## ordered In$_{0.25}$Ga$_{0.5}$Al$_{0.25}$As$_{0.5}$P$_{0.5}$ in Pm, 1 + 1 superlattice
GGA-PBEsol results
D$_{calc}$: 4.504 g/cm^3
average nearest-neighbor distance: 2.423 angstrom
length of lattice vector a: 6.923 angstrom
length of lattice vector b: 4.000 angstrom
cell parameter along the c axis: 6.957 angstrom
conventional unit-cell parameter β: 109.3 °

## Ba3PBi in P63/mmc
PBE+D4 results
calculated band gap: 0.0 eV

## ordered Ba$_{0.5}$Sr$_{0.5}$MnO$_{3}$ in P$\bar{6}$m2, 1 + 1 superlattice
DFT-LDA results
remark: doubtful: it includes the strain energy of another functional's geometry
E$_{f}$: -2.7 eV per atom

## Ta2N in R-3m
DFT-LDA results
length of lattice vector a: 2.972 angstrom
cell parameter along the c axis: 15.16 angstrom
D$_{calc}$: 16.15 g/cm^3
average nearest-neighbor distance: 2.159 angstrom
average distance from Ta to its 3 nearest neighbors: 2.159 angstrom
measured: Ta2N (P63/mmc): density = 15.6 g/cm³ (300 K, bulk material)

## AlSb (aluminum antimonide) in F$\bar{4}$3m
MS2 results
K$_{0}$: 58 GPa
measured: bulk modulus = 58.2 GPa (zincblende)

## ordered LiBr$_{0.5}$Cl$_{0.5}$ in R$\bar{3}$m, 1 + 1 superlattice
r²SCAN results
V/N: 19 Å3/atom

## ordered TiMo$_{0.5}$W$_{0.5}$SeS in P3m1, 2 + 2 superlattice
GGA-PBEsol results
density of states within about 0.4 eV of the Fermi energy: 0.687 states/eV per atom

## Bi2S3, sheet
HSE06@PBE results
calculated band gap: 1.8 eV

## In$_{6}$N$_{2}$P$_{2}$SbAs in P3m1, 2 + 2 superlattice
r²SCAN results
calculated band gap: 0.0 eV

## NiPtPd$_{2}$Si$_{4}$ in P$\bar{1}$, 2 + 2 superlattice
GGA-PBE results
density of states within about 0.4 eV of the Fermi energy: 0.293 states/eV per atom

## SnPbCSi in Pm, 2 + 2 superlattice
GGA-PBEsol results
density of states within about 0.4 eV of the Fermi energy: 0.219 states/eV per atom

## cubic cesium tin chloride in Pm$\bar{3}$m
PET-OMat-S (machine-learned potential) results
E$_{f}$: -1.6 eV per atom

## La$_{4}$Sb$_{2}$F$_{4}$BrCl in Pmm2, 2 + 2 superlattice
GGA-PBE results
calculated band gap: 0.2 eV

## CdCl$_{2}$ (cadmium chloride), two-dimensional structure, two layers, parallel, Cl over a deeper Cl
PBE+D3(BJ) results
interlayer binding energy of the bilayer: 0.183 J/m²

## V2SSeTe2 in P3m1
r²SCAN+rVV10 results
total magnetic moment per atom: 0.3 Bohr magnetons per atom

## K$_{2}$SeBr$_{3}$Cl$_{3}$ in R3m, 1 + 1 superlattice
r²SCAN results
E$_{f}$: -1.2 eV per atom

## NbS$_{2}$ (niobium disulfide), two-dimensional structure, two layers, parallel, S over S
PBE+D3(BJ) results
density of states within about 0.2 eV of the Fermi energy: 0.838 states/eV per atom
interlayer binding energy of the bilayer: 0.383 J/m²

## ScBiSe$_{2}$Te, two-dimensional structure, two layers, turned 180°, Te over a deeper Se
PBE+D3(BJ) results
length of lattice vector a: 4.039 angstrom
average nearest-neighbor distance: 2.830 angstrom
distance between the outermost atomic planes: 16.68 angstrom
distance between the centres of the two layers: 9.822 angstrom

## ZrS$_{2}$ (zirconium disulfide), two-dimensional structure, two layers, parallel, S over a deeper S
HSEsol results
IP: 6.9 eV

## SnCl4 in P2/c
PET-OMAD-S+D3(BJ) (machine-learned potential) results
V/N: 25 Å3/atom

## Ba$_{3}$SrBiSb in Pmmm, 2 + 2 superlattice
r²SCAN results
remark: doubtful: it includes the strain energy of another functional's geometry
E$_{f}$: -1.0 eV per atom

## NiPtAg$_{2}$Cu$_{4}$ in P4/mmm, 2 + 2 superlattice
SevenNet-0 (machine-learned potential) results
remark: doubtful: it relaxed to a cell whose proportions differ from the given one's by over 8%
E$_{f}$: 0.1 eV per atom

## Fe2CuNi in P4/mmm
EAM (force field) results
elastic constant C$_{44}$: 86.92 GPa
maximum zone-centre vibrational frequency of the computational cell: 287.0 cm^-1

## InSe (indium monoselenide), two-dimensional structure
HSE06@PBE results
calculated band gap: 2.3 eV